At the HSE level, potassium magnesium zinc arsenide (K2MgZnAs2) (space group Ibam, #72) shows a computed VBM–CBM gap of 1.72 eV.
At the HSE level, silver mercury aluminum oxide (Ag15Hg2Al15O32) (space group R-3m, #166) shows a computed VBM–CBM gap of 2.18 eV.